Calculated properties

Q: What does r2SCAN give for Pb2ZrTiO6 (P4mm)?
A: The thermal pressure coefficient along the a axis at 300 K is 3.2 MPa/K, the compressive thermal stress along b per unit temperature rise in a fixed cell at 300 K is 3.2 MPa/K and the compressive thermal stress along c per unit temperature rise in a fixed cell at 300 K is 0.41 MPa/K.

Task: estimate the r2SCAN result for Ni$_3$MgB$_2$ (P6$_4$22).
Answer: thermal pressure coefficient along the a axis at 300 K 5.5 MPa/K, compressive thermal stress along b per unit temperature rise in a fixed cell at 300 K 5.5 MPa/K and compressive thermal stress along c per unit temperature rise in a fixed cell at 300 K 5.8 MPa/K

Q: What does r2SCAN give for La4MnOSe6 (P63mc)?
A: The thermal pressure coefficient along the a axis at 300 K is 2.9 MPa/K, the compressive thermal stress along b per unit temperature rise in a fixed cell at 300 K is 2.9 MPa/K and the compressive thermal stress along c per unit temperature rise in a fixed cell at 300 K is 2.6 MPa/K.

Q: What does r2SCAN give for orthorhombic Nb$_2$CuO$_6$?
A: The thermal pressure coefficient along the a axis at 300 K is 2.5 MPa/K, the compressive thermal stress along b per unit temperature rise in a fixed cell at 300 K is 2.2 MPa/K and the compressive thermal stress along c per unit temperature rise in a fixed cell at 300 K is 2.4 MPa/K.

Task: estimate the r2SCAN+rVV10 result for Ga$_2$TeS$_2$ (I4$_1$md).
Answer: thermal pressure coefficient along the a axis at 300 K 0.86 MPa/K, compressive thermal stress along b per unit temperature rise in a fixed cell at 300 K 0.86 MPa/K and compressive thermal stress along c per unit temperature rise in a fixed cell at 300 K 0.85 MPa/K

Task: estimate the r2SCAN result for CaC2-type YC$_2$.
Answer: thermal pressure coefficient along the a axis at 300 K 3.5 MPa/K, compressive thermal stress along b per unit temperature rise in a fixed cell at 300 K 3.5 MPa/K and compressive thermal stress along c per unit temperature rise in a fixed cell at 300 K 2.6 MPa/K

Q: What does r2SCAN give for rutile PbO$_2$?
A: The thermal pressure coefficient along the a axis at 300 K is 1.6 MPa/K, the compressive thermal stress along b per unit temperature rise in a fixed cell at 300 K is 1.6 MPa/K and the compressive thermal stress along c per unit temperature rise in a fixed cell at 300 K is 2.6 MPa/K.

Task: estimate the r2SCAN result for CuAu-I-type PtMn.
Answer: thermal pressure coefficient along the a axis at 300 K 5.7 MPa/K, compressive thermal stress along b per unit temperature rise in a fixed cell at 300 K 5.7 MPa/K and compressive thermal stress along c per unit temperature rise in a fixed cell at 300 K 5.2 MPa/K

Q: What does r2SCAN give for Pt$_5$MgAs (P4/mmm)?
A: The thermal pressure coefficient along the a axis at 300 K is 5.8 MPa/K, the compressive thermal stress along b per unit temperature rise in a fixed cell at 300 K is 5.8 MPa/K and the compressive thermal stress along c per unit temperature rise in a fixed cell at 300 K is 6.0 MPa/K.

Task: estimate the r2SCAN result for SnGe$_3$O$_8$ (Immm).
Answer: thermal pressure coefficient along the a axis at 300 K 3.6 MPa/K, compressive thermal stress along b per unit temperature rise in a fixed cell at 300 K 3.0 MPa/K and compressive thermal stress along c per unit temperature rise in a fixed cell at 300 K 4.6 MPa/K

Q: What does r2SCAN give for GeSi$_3$ (P$\bar{4}$m2)?
A: The thermal pressure coefficient along the a axis at 300 K is 0.98 MPa/K, the compressive thermal stress along b per unit temperature rise in a fixed cell at 300 K is 0.98 MPa/K and the compressive thermal stress along c per unit temperature rise in a fixed cell at 300 K is 0.98 MPa/K.

Task: estimate the r2SCAN result for wurtzite GaP (P63mc).
Answer: thermal pressure coefficient along the a axis at 300 K 1.3 MPa/K, compressive thermal stress along b per unit temperature rise in a fixed cell at 300 K 1.3 MPa/K and compressive thermal stress along c per unit temperature rise in a fixed cell at 300 K 1.4 MPa/K

Q: What does r2SCAN give for Ta$_4$SrO$_{11}$ (P6$_3$22)?
A: The thermal pressure coefficient along the a axis at 300 K is 3.1 MPa/K, the compressive thermal stress along b per unit temperature rise in a fixed cell at 300 K is 3.1 MPa/K and the compressive thermal stress along c per unit temperature rise in a fixed cell at 300 K is 1.2 MPa/K.

Q: What does r2SCAN give for L10 PtFe (P4/mmm)?
A: The thermal pressure coefficient along the a axis at 300 K is 8.2 MPa/K, the compressive thermal stress along b per unit temperature rise in a fixed cell at 300 K is 8.2 MPa/K and the compressive thermal stress along c per unit temperature rise in a fixed cell at 300 K is 5.7 MPa/K.

Task: estimate the r2SCAN result for tetragonal W$_5$Si$_3$.
Answer: thermal pressure coefficient along the a axis at 300 K 5.1 MPa/K, compressive thermal stress along b per unit temperature rise in a fixed cell at 300 K 5.1 MPa/K and compressive thermal stress along c per unit temperature rise in a fixed cell at 300 K 6.5 MPa/K

Q: What does r2SCAN give for ZrGe$_2$ (Cmcm)?
A: The thermal pressure coefficient along the a axis at 300 K is 3.8 MPa/K, the compressive thermal stress along b per unit temperature rise in a fixed cell at 300 K is 2.8 MPa/K and the compressive thermal stress along c per unit temperature rise in a fixed cell at 300 K is 4.0 MPa/K.

Task: estimate the r2SCAN result for LiBC (P6$_3$/mmc).
Answer: thermal pressure coefficient along the a axis at 300 K 1.7 MPa/K, compressive thermal stress along b per unit temperature rise in a fixed cell at 300 K 1.7 MPa/K and compressive thermal stress along c per unit temperature rise in a fixed cell at 300 K 4.4 MPa/K

Task: estimate the r2SCAN result for Ta$_2$N (P$\bar{3}$1m).
Answer: thermal pressure coefficient along the a axis at 300 K 4.5 MPa/K, compressive thermal stress along b per unit temperature rise in a fixed cell at 300 K 4.5 MPa/K and compressive thermal stress along c per unit temperature rise in a fixed cell at 300 K 4.5 MPa/K

Q: What does r2SCAN give for hexagonal RuZrP?
A: The thermal pressure coefficient along the a axis at 300 K is 5.7 MPa/K, the compressive thermal stress along b per unit temperature rise in a fixed cell at 300 K is 5.7 MPa/K and the compressive thermal stress along c per unit temperature rise in a fixed cell at 300 K is 5.2 MPa/K.

Q: What does r2SCAN give for TaTiC$_2$ (P4/mmm)?
A: The thermal pressure coefficient along the a axis at 300 K is 5.1 MPa/K, the compressive thermal stress along b per unit temperature rise in a fixed cell at 300 K is 5.1 MPa/K and the compressive thermal stress along c per unit temperature rise in a fixed cell at 300 K is 5.1 MPa/K.

Q: What does r2SCAN+U give for NiSnF6 (R-3)?
A: The thermal pressure coefficient along the a axis at 300 K is 1.6 MPa/K, the compressive thermal stress along b per unit temperature rise in a fixed cell at 300 K is 1.6 MPa/K and the compressive thermal stress along c per unit temperature rise in a fixed cell at 300 K is 1.9 MPa/K.

Q: What does r2SCAN give for Pd$_4$Sc$_5$Si$_6$ (Immm)?
A: The thermal pressure coefficient along the a axis at 300 K is 3.9 MPa/K, the compressive thermal stress along b per unit temperature rise in a fixed cell at 300 K is 4.0 MPa/K and the compressive thermal stress along c per unit temperature rise in a fixed cell at 300 K is 3.9 MPa/K.

Task: estimate the r2SCAN result for FeCoP (Pnma).
Answer: thermal pressure coefficient along the a axis at 300 K 7.3 MPa/K, compressive thermal stress along b per unit temperature rise in a fixed cell at 300 K 6.0 MPa/K and compressive thermal stress along c per unit temperature rise in a fixed cell at 300 K 8.0 MPa/K

Q: What does r2SCAN give for CaN$_2$ (I4/mmm)?
A: The thermal pressure coefficient along the a axis at 300 K is 4.6 MPa/K, the compressive thermal stress along b per unit temperature rise in a fixed cell at 300 K is 4.6 MPa/K and the compressive thermal stress along c per unit temperature rise in a fixed cell at 300 K is 4.7 MPa/K.

Task: estimate the r2SCAN result for LaSi$_3$N$_5$ (P2$_1$2$_1$2$_1$).
Answer: thermal pressure coefficient along the a axis at 300 K 2.5 MPa/K, compressive thermal stress along b per unit temperature rise in a fixed cell at 300 K 1.6 MPa/K and compressive thermal stress along c per unit temperature rise in a fixed cell at 300 K 2.1 MPa/K

Q: What does r2SCAN give for perovskite YGaO3 (Pnma)?
A: The thermal pressure coefficient along the a axis at 300 K is 4.4 MPa/K, the compressive thermal stress along b per unit temperature rise in a fixed cell at 300 K is 4.9 MPa/K and the compressive thermal stress along c per unit temperature rise in a fixed cell at 300 K is 5.1 MPa/K.

Q: What does r2SCAN give for ZnZr$_5$Sb$_3$ (P6$_3$/mcm)?
A: The thermal pressure coefficient along the a axis at 300 K is 3.2 MPa/K, the compressive thermal stress along b per unit temperature rise in a fixed cell at 300 K is 3.2 MPa/K and the compressive thermal stress along c per unit temperature rise in a fixed cell at 300 K is 3.5 MPa/K.

Q: What does r2SCAN give for Ag$_2$Ca (Imma)?
A: The thermal pressure coefficient along the a axis at 300 K is 3.0 MPa/K, the compressive thermal stress along b per unit temperature rise in a fixed cell at 300 K is 2.8 MPa/K and the compressive thermal stress along c per unit temperature rise in a fixed cell at 300 K is 3.0 MPa/K.

Q: What does r2SCAN give for ZnS (P3m1)?
A: The thermal pressure coefficient along the a axis at 300 K is 1.4 MPa/K, the compressive thermal stress along b per unit temperature rise in a fixed cell at 300 K is 1.4 MPa/K and the compressive thermal stress along c per unit temperature rise in a fixed cell at 300 K is 1.5 MPa/K.

Q: What does r2SCAN+rVV10 give for CuAu-ordered Ga$_2$SbAs?
A: The thermal pressure coefficient along the a axis at 300 K is 1.2 MPa/K, the compressive thermal stress along b per unit temperature rise in a fixed cell at 300 K is 1.2 MPa/K and the compressive thermal stress along c per unit temperature rise in a fixed cell at 300 K is 1.2 MPa/K.

Task: estimate the r2SCAN result for Pd$_4$Nb$_5$P$_4$ (I4/m).
Answer: thermal pressure coefficient along the a axis at 300 K 4.9 MPa/K, compressive thermal stress along b per unit temperature rise in a fixed cell at 300 K 4.9 MPa/K and compressive thermal stress along c per unit temperature rise in a fixed cell at 300 K 5.9 MPa/K

Task: estimate the r2SCAN result for Ba2H3Br (P-3m1).
Answer: thermal pressure coefficient along the a axis at 300 K 2.1 MPa/K, compressive thermal stress along b per unit temperature rise in a fixed cell at 300 K 2.1 MPa/K and compressive thermal stress along c per unit temperature rise in a fixed cell at 300 K 2.1 MPa/K